La2MoN4 (space group P2_1) / r²SCAN+rVV10 / volume 16.9 Å³ per atom